Q: What does PET-OMat-S (machine-learned potential) give for Li3Fe3NiO8 in R-3m, #166?
A: The atomic volume is 9.7 Å³/atom.

Q: What does PBE+D3(BJ) give for WReS2Se2 in P3m1, #156?
A: The a-axis length is 3.185 Å, the unit cell dimension c is 12.44 Å, the density ρ is 8.997 g/cm^3 and the mean NN distance is 2.441 Å.

Task: estimate the DFT (PBEsol) result for beta′-AgZn (remark: without LO-TO splitting).
Answer: highest-frequency Γ mode without LO–TO splitting 162 cm^-1

Q: What does GFN1-xTB (tight binding) give for W2S3Se in Pmn21, #31 (remark: doubtful: it relaxed to a cell whose proportions differ from the given one's by over 8%)?
A: The E − E(Pmm2 ordering) is -0.272 meV per atom.